{"formula": "Zr2Se(10-10)", "sg": "P6_3/mmc", "xc": "r2SCAN+rVV10", "WF [eV]": 4.14}
{"formula": "Zn16Ti7GeO32(021)", "sg": "C2/m", "xc": "r2SCAN", "surface energy [J m-2]": 1.11}
{"formula": "La5Si3O13", "sg": "P63/m", "xc": "HSE06", "calculated bandgap [eV]": 0.47}
{"formula": "AgZnGaTe3", "sg": "Cm", "xc": "HSE06", "calculated smallest direct gap [eV]": 0.93, "calculated band gap with SOC [eV]": 0.78}
{"formula": "Na2Te4O9", "sg": "P-1", "xc": "r2SCAN", "single-particle level of the hole polaron measured from the VBM [eV]": 1.66, "self-trapping energy EST of a hole [eV]": 0.607}
{"formula": "Ni3Pt4Ga", "sg": "I4/mmm", "xc": "LDA", "mean E_vac for a set of vacancies [eV]": 1.28}
{"formula": "Sr5Mo2N7", "sg": "P-1", "xc": "r2SCAN+rVV10", "density [g/cm³]": 4.92, "decomposition energy (negative if stable) [meV/atom]": -14, "cohesive energy of the solid [eV/atom]": 5.11}
{"formula": "CaAg2Bi2", "sg": "P4/nmm", "xc": "r2SCAN+rVV10", "magnetic moment per atom [μB/atom]": 0.00}